DFT results

At the transition-state theory on HSE06-D3(BJ)//r2SCAN+rVV10 level, octylphosphonic acid adsorbed on a-HfO2 slab with 6.7 surface OH per nm² (2.39 nm² cell) (remark: not checked against measurements; one patch of a glass that a learned potential made) shows a Arrhenius activation energy of molecular desorption (250 °C) of 2.49 eV, a log10 of the rate constant of molecular desorption in s⁻¹ (150 °C) of -7.5, a log10 of the rate constant of molecular desorption in s⁻¹ (250 °C) of -1.8, a log10 of the rate constant of molecular desorption in s⁻¹ (350 °C) of 2.1 and a log10 of the rate constant of molecular desorption in s⁻¹ (450 °C) of 4.8.